DFT results

Task: estimate the rev-vdW-DF2 result for cyclo[C(CHCH3)CHCHCHCHCH] adsorbed on Ru(0001).
Answer: q_ads (Bader) -0.46 e, Δφ on adsorption at 1.02 nm² per adsorbate -1.14 eV and harmonic ν_max of the adsorbate 3072 cm-1

Task: estimate the r2SCAN+rVV10 result for amorphous SiO2 bearing 4.1 OH per nm², with adsorbed CF4 (molecular adsorption, coverage 0.69 nm⁻²) (remark: one small patch, and a learned potential made the glass; the surface is metastable, as it has a lower form).
Answer: adsorbate net charge from Bader analysis -0.02 e and vacuum energy level shift on adsorption -0.02 eV

Task: estimate the rev-vdW-DF2 result for adsorbed Si2H6 on Rh(111) with preadsorbed Cl at 4.0 atoms/nm² (simulation cell of 1.01 nm² in the surface plane) (remark: it may split as it lands).
Answer: q_ads (Bader) 0.11 e, work function change upon adsorption, ΔΦ -0.35 eV and harmonic ν_max of the adsorbate 2175 cm-1

Q: What does r2SCAN+rVV10 give for AlEt3 adsorbed on fluorinated monoclinic HfO2(001), with 7.6 bridging F per nm² (molecular adsorption, coverage 0.95 nm⁻²) (remark: one of several forms of this termination; the surface is metastable, as it has a lower form)?
A: The adsorbate net charge from Bader analysis is 0.23 e and the vacuum energy level shift on adsorption is -0.14 eV.

Task: estimate the r2SCAN+rVV10 result for N2O adsorbed on amorphous Al2O3 with 7.2 OH per nm² (coverage 0.90 per nm², intact) (remark: one small patch, and a learned potential made the glass; the surface is metastable, as it has a lower form).
Answer: adsorbate net charge from Bader analysis -0.02 e and vacuum energy level shift on adsorption 0.07 eV

Task: estimate the rev-vdW-DF2 result for the SiIN(C(CH3)(NCH3))(CH3) adsorbate on Si-terminated NiSi2(111).
Answer: q_ads (Bader) -0.24 e, Δφ on adsorption at 1.15 nm² per adsorbate -1.20 eV and harmonic ν_max of the adsorbate 3073 cm-1

Task: estimate the r2SCAN+rVV10 result for NH3 on 1 ML fcc-site H preadsorbed on Co(0001) (molecular adsorption, coverage 1.19 nm⁻²).
Answer: adsorbate net charge from Bader analysis 0.10 e, adsorption-induced work function change -1.10 eV and magnitude of the net Hirshfeld spin moment on the adsorbate 0.03 Bohr magnetons

Q: What does rev-vdW-DF2 give for Ti(C2H4)CpCl2 adsorbed on Al-terminated Al3Ti(110) (remark: some starts fell apart, so it may be short-lived)?
A: The q_ads (Bader) is -2.48 e, the Δφ on adsorption at 1.87 nm² per adsorbate is -0.10 eV and the harmonic ν_max of the adsorbate is 3136 cm-1.

Task: estimate the rev-vdW-DF2 result for PF2* on Al/Co-terminated CoAl(110).
Answer: q_ads (Bader) -0.47 e, Δφ on adsorption at 0.91 nm² per adsorbate 0.35 eV and harmonic ν_max of the adsorbate 766 cm-1

Task: estimate the rev-vdW-DF2 result for SiH2Cl adsorbed on Ir(111).
Answer: q_ads (Bader) 0.49 e, Δφ on adsorption at 1.03 nm² per adsorbate -0.32 eV and harmonic ν_max of the adsorbate 2142 cm-1

Q: What does rev-vdW-DF2 give for cyclo[CCHCH2CHCHCHCHCH]* on Al-terminated θ-CuAl2(001)?
A: The q_ads (Bader) is -2.60 e, the Δφ on adsorption at 1.46 nm² per adsorbate is 0.04 eV and the harmonic ν_max of the adsorbate is 3031 cm-1.

Task: estimate the rev-vdW-DF2 result for CHCHC(C)O adsorbed on the Mo(321) surface.
Answer: q_ads (Bader) -2.30 e, Δφ on adsorption at 1.11 nm² per adsorbate -0.03 eV and harmonic ν_max of the adsorbate 2999 cm-1

Task: estimate the r2SCAN+rVV10 result for TiCl4 on clean In0.5Ga0.5As(110) (molecular adsorption, coverage 0.69 nm⁻²) (remark: the alloy is an ordered stand-in).
Answer: adsorbate net charge from Bader analysis -0.46 e and vacuum energy level shift on adsorption 0.44 eV

Q: What does rev-vdW-DF2 give for CH2CHC* on N/Ti-terminated TiN(100)?
A: The q_ads (Bader) is -0.61 e, the Δφ on adsorption at 1.07 nm² per adsorbate is 0.41 eV and the harmonic ν_max of the adsorbate is 2992 cm-1.

Q: What does r2SCAN+rVV10 give for SiMe3(NMe2) adsorbed on hydroxylated anatase TiO2(001), with 4.7 terminal OH per nm² (molecular adsorption, coverage 0.78 nm⁻²) (remark: the real surface's reconstruction is left out; at best metastable, as a reacted form is lower in r2SCAN+rVV10)?
A: The adsorbate net charge from Bader analysis is 0.13 e and the vacuum energy level shift on adsorption is -0.68 eV.

Task: estimate the r2SCAN+rVV10 result for amorphous InGaZnO4 bearing 6.9 OH per nm², with adsorbed BF3 (molecular adsorption, coverage 0.86 nm⁻²) (remark: partly dissociated, with a bond stretched by over 18%; one small patch, and a learned potential made the glass; the surface is metastable, as it has a lower form; a bond of the surface opens).
Answer: adsorbate net charge from Bader analysis -0.02 e and vacuum energy level shift on adsorption 0.85 eV

Q: What does rev-vdW-DF2 give for NH2 adsorbed on the Ni(111) surface?
A: The q_ads (Bader) is -0.33 e, the Δφ on adsorption at 0.85 nm² per adsorbate is -0.54 eV and the harmonic ν_max of the adsorbate is 3402 cm-1.

Q: What does r2SCAN+rVV10 give for NbCl5(ads) on bare cubic-phase TaN(100), distorted (molecular adsorption, coverage 0.65 nm⁻²) (remark: distant slab atoms move, so it may depend on the cell's size; the thin slab distorts; the surface is metastable, as it has a lower form)?
A: The adsorbate net charge from Bader analysis is -1.43 e and the adsorption-induced work function change is 1.47 eV.

Task: estimate the r2SCAN+rVV10 result for SO2 adsorbed on the clean m-ZrO2(-111) surface (molecular adsorption, coverage 0.75 nm⁻²).
Answer: adsorbate net charge from Bader analysis -0.11 e and vacuum energy level shift on adsorption 0.25 eV

Task: estimate the rev-vdW-DF2 result for cyclo[C(CF3)CHC(CF3)OSiO] adsorbed on Cu(111).
Answer: q_ads (Bader) 0.09 e, Δφ on adsorption at 1.41 nm² per adsorbate 0.02 eV and harmonic ν_max of the adsorbate 3154 cm-1

Q: What does r2SCAN+rVV10 give for OH adsorbed on Cl-terminated Si(100)-(2×1) with one Cl per dimer atom (molecular adsorption, coverage 0.85 nm⁻²) (remark: at best metastable, as a reacted form is lower in r2SCAN+rVV10; a bond of the surface opens)?
A: The adsorbate net charge from Bader analysis is -0.84 e, the vacuum energy level shift on adsorption is -0.20 eV and the magnitude of the net Hirshfeld spin moment on the adsorbate is 0.00 Bohr magnetons.

Task: estimate the r2SCAN+rVV10 result for atomic O adsorbed on clean Ge(100)-p(2×2) with buckled dimers (surface concentration 0.78E14 cm-2) (remark: a bond of the surface opens).
Answer: adsorbate net charge from Bader analysis -1.25 e, vacuum energy level shift on adsorption 0.05 eV and magnitude of the net Hirshfeld spin moment on the adsorbate 0.00 Bohr magnetons

Task: estimate the rev-vdW-DF2 result for Ir(CH2CHCH2)(CO)2 adsorbed at the (011) face of IrSi with Si termination (axis convention b < a < c).
Answer: q_ads (Bader) -0.89 e, Δφ on adsorption at 1.57 nm² per adsorbate -0.18 eV and harmonic ν_max of the adsorbate 3106 cm-1

Q: What does r2SCAN+rVV10 give for EtSH adsorbed on hydroxylated wurtzite ZnO(0001), with 5.6 bridging OH per nm² (molecular adsorption, coverage 0.92 nm⁻²) (remark: the slab has an unscreened polarization field; at best metastable, as a reacted form is lower in r2SCAN+rVV10; a bond of the surface opens)?
A: The adsorbate net charge from Bader analysis is 0.08 e and the vacuum energy level shift on adsorption is 0.29 eV.

Task: estimate the rev-vdW-DF2 result for Mo/N-terminated β-Mo2N(001) with adsorbed CH3C.
Answer: q_ads (Bader) -0.94 e, Δφ on adsorption at 1.08 nm² per adsorbate -0.28 eV and harmonic ν_max of the adsorbate 2976 cm-1

Task: estimate the rev-vdW-DF2 result for SiHI2 adsorbed on Si-terminated CoSi2(111) precovered with 6.3 I per nm² (simulation cell of 1.12 nm² in the surface plane).
Answer: q_ads (Bader) -0.25 e, work function change upon adsorption, ΔΦ 0.48 eV and harmonic ν_max of the adsorbate 2159 cm-1

Task: estimate the rev-vdW-DF2 result for Co(CH2CHCH) adsorbed on Co/Si-terminated CoSi(100).
Answer: q_ads (Bader) -0.47 e, Δφ on adsorption at 1.17 nm² per adsorbate -0.24 eV and harmonic ν_max of the adsorbate 3102 cm-1

Q: What does r2SCAN+rVV10 give for Mo(NMe2)4 adsorbed on bare α-MoO3(010) (molecular adsorption, coverage 0.77 nm⁻²) (remark: electrons probably enter the slab's conduction band, so it's sensitive to the cell and method)?
A: The adsorbate net charge from Bader analysis is 1.61 e and the vacuum energy level shift on adsorption is -3.37 eV.

Q: What does rev-vdW-DF2 give for Ti(CH3CH(CH2)O)(CH3CH(CH3)O) adsorbed on Si/Ti-terminated C54-TiSi2(131) (axes a < b < c)?
A: The q_ads (Bader) is -0.53 e, the Δφ on adsorption at 1.11 nm² per adsorbate is -1.09 eV and the harmonic ν_max of the adsorbate is 3020 cm-1.

Q: What does rev-vdW-DF2 give for COOH surface species on a TaSi2(10-12) slab with silicon termination?
A: The q_ads (Bader) is -0.90 e, the Δφ on adsorption at 1.53 nm² per adsorbate is -0.01 eV and the harmonic ν_max of the adsorbate is 3493 cm-1.